DFT results

PBE+D3 predicts that the (010) In2AlAs2Sb surface (Imm2, #44) (6.5 Å film) (remark: doubtful) has an E_vac − EF of 4.5 eV.

r2SCAN gives the (11-20) surface of YAlInN3 (P3m1) (9.7 Å film) a conduction band minimum below the vacuum level of 3.0 eV.

PBEsol gives the (010) Cd2MnS3 surface (Imm2, #44) (12.1 Å film) an avg. NN distance rNN of 2.407 Å, a film thickness t from the outermost nuclear positions of 10.25 Å and a shortest interatomic distance of 2.343 Å.

PBEsol gives neutral As on the Sb site in ordered GaSb0.25As0.75 (P-43m, #215) (32-atom cell, from the pure elements) (remark: doubtful: it includes the strain energy of another functional's geometry) an energy of formation of -0.4 eV.